PBEsol ΔSCF on r2SCAN+rVV10 geometries run on F-terminated Si(100)-(2×1) (one F per dimer atom), Cl atom (bonded to Si of the surface) of reacted BCl3 (split into BCl2F (with F from the slab, with no bond to the surface) and Cl (on Si)), areal coverage of 0.85 per square nanometer (remark: its lab check passed, but had no case like this; other products may be lower) finished: Cl 2p3/2 core-electron binding energy (CEBE) from the adsorbate-free substrate's vacuum level on a scale anchored to one measured line = 205.10 eV
r2SCAN ΔSCF on r2SCAN+rVV10 geometries run on adsorbate-free Mo(110), Cl atom (in ClH2Si; bonded to Si) of the adsorbed product of the step SiH2Cl2 → SiH2Cl* + Cl*, areal coverage of 0.89 per square nanometer (remark: its lab check passed, but had no case like this; the product may have lower forms) finished: Cl 2p3/2 core-level binding energy relative to E_F (calibrated against one experimental peak) = 199.30 eV
r2SCAN ΔSCF on r2SCAN+rVV10 geometries run on bare Ru(0001), Cl atom (bonded to Ta) of intact adsorbed TaCl5, coverage 0.99 per nm² (remark: its lab check passed, but had no case like this; a charge-transfer final state, so the main line may lie higher) finished: Cl 2p3/2 core-level binding energy relative to E_F (calibrated against one experimental peak) = 197.72 eV
HSE06 ΔSCF on r2SCAN+rVV10 geometries run on SiO2(101) (α-cristobalite, single SiOH: 4.9 nm⁻²), Cl atom (bonded to Al; accepting an H bond from O; one of 2 alike) of intact adsorbed AlMeCl2, areal coverage of 0.61 per square nanometer (remark: its lab check passed, but had no case like this) finished: Cl 2p3/2 core-electron binding energy (CEBE) from the adsorbate-free substrate's vacuum level on a scale anchored to one measured line = 204.78 eV
PBEsol ΔSCF on r2SCAN+rVV10 geometries run on bare Cu(111), Cl atom (in C3H7Cl2Si; bonded to Si, and to Cu of the surface) of reacted Si(nPr)Cl3 (split into C3H7Cl2Si (on Cu) and Cl (on Cu)), coverage 1.14 per nm² (remark: its lab check passed, but had no case like this; other products may be lower) finished: Cl 2p3/2 core-level binding energy relative to E_F (calibrated against one experimental peak) = 198.96 eV
r2SCAN ΔSCF on r2SCAN+rVV10 geometries run on adsorbate-free Ir(111), Cl atom (bonded to Mo, and to Ir of the surface; Cl-Mo 2.42 Å, Cl-surface Ir 2.44 Å) of intact adsorbed MoO2Cl2, areal coverage of 0.98 per square nanometer (remark: its lab check passed, but had no case like this; partly dissociated, with a bond stretched by over 18%; at best metastable, as a reacted form is lower) finished: Cl 2p3/2 core-level binding energy relative to E_F (calibrated against one experimental peak) = 198.47 eV
PBEsol ΔSCF on r2SCAN+rVV10 geometries run on amorphous Al2O3 with 7.2 OH per nm², Cl atom (bonded to Hf; accepting an H bond from O; Cl-Hf 2.50 Å) of intact adsorbed HfCl4, coverage 0.90 per nm² (remark: its lab check passed, but had no case like this; one small patch, and a learned potential made the glass; the surface is metastable, as it has a lower form; a bond of the surface opens) finished: Cl 2p3/2 core-electron binding energy (CEBE) from the adsorbate-free substrate's vacuum level on a scale anchored to one measured line = 203.48 eV
HSE06 ΔSCF on r2SCAN+rVV10 geometries run on bare non-crystalline InGaZnO4, Cl atom (bonded to Ta, and to Ga of the surface) of intact adsorbed TaCl5, areal coverage of 0.86 per square nanometer (remark: its lab check passed, but had no case like this; one small patch, and a learned potential made the glass; partly dissociated, with a bond stretched by over 18%; a bond of the surface opens) finished: Cl 2p3/2 core-electron binding energy (CEBE) from the adsorbate-free substrate's vacuum level on a scale anchored to one measured line = 205.52 eV
HSE06 ΔSCF on r2SCAN+rVV10 geometries run on amorphous Si3N4 surface with 4.3 NH2 and 4.3 NH groups per nm², Cl atom (bonded to Si) of intact adsorbed SiH2Cl2, areal coverage of 0.86 per square nanometer (remark: its lab check passed, but had no case like this; one small patch, and a learned potential made the glass; the surface is metastable, as it has a lower form) finished: Cl 2p3/2 core-electron binding energy (CEBE) from the adsorbate-free substrate's vacuum level on a scale anchored to one measured line = 203.74 eV
PBEsol ΔSCF on r2SCAN+rVV10 geometries run on clean Si-Co-Si trilayer-terminated CoSi2(111), Cl atom (bonded to Ta; Cl-Ta 2.28 Å; one of 2 alike) of intact adsorbed TaCl5, areal coverage of 0.91 per square nanometer (remark: its lab check passed, but had no case like this; at best metastable, as a reacted form is lower) finished: Cl 2p3/2 core-level binding energy relative to E_F (calibrated against one experimental peak) = 198.52 eV
RPBE ΔSCF on r2SCAN+rVV10 geometries run on adsorbate-free Co(0001), Cl atom (in Cl3MoO; bonded to Mo, and to 2 Co of the surface) of the adsorbed product of the step MoOCl4 → MoOCl3* + Cl*, areal coverage of 1.19 per square nanometer (remark: its lab check passed, but had no case like this; the product may have lower forms) finished: Cl 2p3/2 core-level binding energy relative to E_F (calibrated against one experimental peak) = 198.61 eV
PBEsol ΔSCF on r2SCAN+rVV10 geometries run on hydroxylated m-HfO2(-111) slab with 2.3 singly coordinated and 2.3 bridge-bonded OH groups per nm² of surface, Cl atom (bonded to Hf of the surface; accepting an H bond from O) of reacted Si2Cl6 (split into Cl5Si2 (on Hf and O) and Cl (on Hf)), areal coverage of 0.76 per square nanometer (remark: its lab check passed, but had no case like this; other products may be lower) finished: Cl 2p3/2 core-electron binding energy (CEBE) from the adsorbate-free substrate's vacuum level on a scale anchored to one measured line = 202.81 eV